Calculated properties

At the GGA-PBE level, Sc2MoCo3Sb3 (space group P3m1, #156) shows a net magnetization of 0.0 μB/atom.